First-principles data

r2SCAN+rVV10 predicts that the band of the umbrella of CH3 bonded to N (mixed with the antisymmetric deformation of CH3 bonded to N; 6 modes per cell) at the reacting site after the step B-O-H* + Hf(NMe2)4 → B-O-Hf(NMe2)3* + HNMe2 (earlier: BCl3 binds at O-H and loses Cl as HCl, then H2O replaces the grafted group's Cl with OH, releasing HCl (twice)) on (101)-oriented alpha-cristobalite SiO2 with 4.9 Q3 Si-OH surface sites per nm² (in-plane cell area of 1.6 nm²) (remark: not checked against measurements; the product may have lower forms) has an IR band intensity per simulation cell (electric field along the surface normal) of 5.1 km/mol. rev-vdW-DF2 predicts that the band of the rock of CH3 bonded to C (mixed with the N-C stretch of CH3 bonded to N; the higher in wavenumber of 2 such; one mode per cell) at the reacting site after the step Si-H* + Hf(NEtMe)4 → Si-Hf(NEtMe)3* + HNEtMe on H-saturated Si(100)-2×1 (two H per dimer, one on each Si) (in-plane cell area of 1.2 nm²) (remark: not checked against measurements; the product may have lower forms) has an IR band intensity per simulation cell (electric field along the surface normal) of 1.8 km/mol. r2SCAN+rVV10 gives the band of the bend of OH bonded to two Hf (the 3rd highest in wavenumber of 5 such; one mode per cell) at the reacting site after the step O-H* + (O)2HfCl2* → (O)3HfCl* + HCl (earlier: HfCl4 binds at O-H and loses Cl as HCl, then the grafted group loses Cl as HCl to another O-H; one surface proton had also moved) on hydroxylated m-HfO2(001) surface at a bridging OH coverage of 7.6 nm⁻² (in-plane cell area of 1.1 nm²) (remark: not checked against measurements; the product may have lower forms) an IR band intensity per simulation cell (electric field along the surface normal) of 1.8 km/mol.